DFT results

## FeNiAl2 (P4/mmm), (110) surface, ending in half a plane of FeNi over 2 Al
r2SCAN meta-GGA results
surface energy γ: 2.59 J m⁻²

## monoclinic BaHf2O5 (No. 12), (001) surface, outermost layer half a layer of Ba, subsurface O
r2SCAN meta-GGA results
surface energy γ: 0.89 J m⁻²

## orthorhombic Br3InMg (No. 62), (001) surface, outermost layer Br, subsurface In
r²SCAN+rVV10 results
surface energy γ: 0.18 J m⁻²

## β-tungsten disilicide, (0001) surface, outermost layer WSi2, subsurface WSi2
r2SCAN meta-GGA results
surface energy γ: 2.02 J m⁻²

## tetragonal FePd2 (No. 139), (101) surface, outermost layer half a layer of Fe, subsurface Pd
r2SCAN meta-GGA results
surface energy γ: 1.87 J m⁻²

## monoclinic AsBaO6V (No. 14), (001) surface, outermost layer O, subsurface BaV
r2SCAN meta-GGA results
surface energy γ: 0.59 J m⁻²

## BaLa2CoS5 (I4/mcm), (101) surface, ending in half a plane of S over La
r2SCAN meta-GGA results
surface energy γ: 0.79 J m⁻²

## tetragonal Al2AsSb (No. 122), (110) surface, outermost layer Al, subsurface SbAs
r²SCAN+rVV10 results
surface energy γ: 0.85 J m⁻²

## orthorhombic PdO2 (palladium dioxide) (No. 58), (010) surface, outermost layer half a layer of O, subsurface Pd, 2 O and Pd
r2SCAN meta-GGA results
surface energy γ: 1.72 J m⁻²

## UCo2P2 (P4/nmm), (100) surface, ending in UCo2P2 over UCo2P2
r2SCAN meta-GGA results
surface energy γ: 1.63 J m⁻²

## phenakite-type lithium molybdate, (21-31) surface, outermost layer Li, subsurface Li and O
r2SCAN meta-GGA results
surface energy γ: 0.42 J m⁻²

## hexagonal Ba2H3NO6 (No. 189), (20-21) surface, outermost layer half a layer of OH, subsurface O
r2SCAN meta-GGA results
surface energy γ: 0.58 J m⁻²

## cubic Lu2O3 (lutetium oxide) (No. 206), (111) surface, outermost layer 3 O, subsurface 3 O and 3 O
r2SCAN meta-GGA results
surface energy γ: 1.17 J m⁻²

## monoclinic AgNb2PS10 (No. 15), (110) surface, outermost layer S, subsurface AgS3, P, Ag and S
r²SCAN+rVV10 results
surface energy γ: 0.25 J m⁻²

## KCr4O8 (I4/m), (001) surface, ending in KCr4O8 over KCr4O8
r2SCAN meta-GGA results
surface energy γ: 1.26 J m⁻²

## tetragonal Sc3Si (No. 86), (110) surface, outermost layer Sc, subsurface Sc and Si
r2SCAN meta-GGA results
surface energy γ: 1.34 J m⁻²

## rhombohedral NbO12P3Sn (No. 161), (11-20) surface, outermost layer 4 O, subsurface P and 2 P
r2SCAN meta-GGA results
surface energy γ: 1.37 J m⁻²

## orthorhombic O9Te2V2 (No. 43), (010) surface, outermost layer O, subsurface O and V
r2SCAN meta-GGA results
surface energy γ: 0.43 J m⁻²

## orthorhombic AlGd (No. 57), (100) surface, outermost layer Gd, subsurface Al
r2SCAN meta-GGA results
surface energy γ: 1.27 J m⁻²

## Zn2WO4 (C2/c), (24-1) surface, ending in half a plane of O over Zn, ZnWO2, half a plane of O and 2 O
r²SCAN+U results
surface energy γ: 0.40 J m⁻²

## cubic F6MoNaRb2 (No. 225), (110) surface, outermost layer 2 F, subsurface Rb2NaMoF2
r²SCAN+U results
surface energy γ: 0.49 J m⁻²

## C15 Be2Nb, (100) surface, outermost layer half a layer of Nb, subsurface 2 Be
r2SCAN meta-GGA results
surface energy γ: 2.56 J m⁻²

## tetragonal LaN4PZn2 (No. 121), (101) surface, outermost layer half a layer of La, subsurface N
r2SCAN meta-GGA results
surface energy γ: 1.57 J m⁻²

## orthorhombic B4MnPr (No. 55), (110) surface, outermost layer PrB, subsurface B
r2SCAN meta-GGA results
surface energy γ: 2.27 J m⁻²